At the WC level, orthorhombic SnAs3 (Pmm2) (remark: doubtful) shows a mean magnitude of the group velocity on the Fermi surface of 5.842 10⁵ m/s. At the r2SCAN level, tetragonal BaYAu2 (P4/mmm) shows a mean magnitude of the group velocity on the Fermi surface of 4.711 10⁵ m/s, a polarization-averaged intraband plasma energy of 4.481 eV, a Drude plasma frequency for light polarized in the basal plane of 4.517 eV, a c-axis unscreened plasma energy of 4.409 eV, a (ρλ)_avg over directions of 13.12 10⁻¹⁶ Ω m² and an in-plane ρλ product of 12.87 10⁻¹⁶ Ω m². At the r2SCAN+SOC level, tetragonal Rh3Zn (P4/mmm) (remark: doubtful) shows a mean magnitude of the group velocity on the Fermi surface of 3.146 10⁵ m/s. According to MS2, tetragonal Sr2AgMg (P4/mmm) (in the unit cell of Sr2AgZn) (remark: doubtful) has a mean magnitude of the group velocity on the Fermi surface of 4.221 10⁵ m/s. At the SCAN level, monoclinic MoPt (P21/m) (remark: doubtful) shows a mean magnitude of the group velocity on the Fermi surface of 4.414 10⁵ m/s. According to PBEsol, tetragonal CaLaNi (I4mm) (remark: doubtful) has a mean magnitude of the group velocity on the Fermi surface of 2.620 10⁵ m/s. At the LDA level, hexagonal CdAg3 (P-6m2) (remark: doubtful) shows a mean magnitude of the group velocity on the Fermi surface of 11.68 10⁵ m/s. According to PBEsol, cubic Nb2CrCu (Fm-3m) (remark: doubtful) has a mean magnitude of the group velocity on the Fermi surface of 3.459 10⁵ m/s. According to HSE06, cubic SnAgGe (F-43m) (in the unit cell of SnPtGe) (remark: doubtful) has a mean magnitude of the group velocity on the Fermi surface of 10.38 10⁵ m/s. At the LAK level, ScRhNiCu (F-43m) shows a mean magnitude of the group velocity on the Fermi surface of 3.869 10⁵ m/s. According to LAK, tetragonal WAg2Cu (P4/mmm) (remark: doubtful) has a mean magnitude of the group velocity on the Fermi surface of 4.296 10⁵ m/s. At the WC level, Pd (R-3m) (remark: doubtful) shows a mean magnitude of the group velocity on the Fermi surface of 2.339 10⁵ m/s. According to r2SCAN, cubic Ca2AuPd (Fm-3m) (remark: doubtful) has a mean magnitude of the group velocity on the Fermi surface of 7.037 10⁵ m/s. According to r2SCAN, Sc2RhZn (P4/mmm) (remark: doubtful) has a mean magnitude of the group velocity on the Fermi surface of 4.316 10⁵ m/s. At the PBEsol+SOC level, tetragonal Au2CdZn (P4/mmm) (remark: doubtful) shows a mean magnitude of the group velocity on the Fermi surface of 11.86 10⁵ m/s. At the mBEEF level, orthorhombic AgAuIn2 (Amm2) (remark: doubtful) shows a mean magnitude of the group velocity on the Fermi surface of 11.63 10⁵ m/s.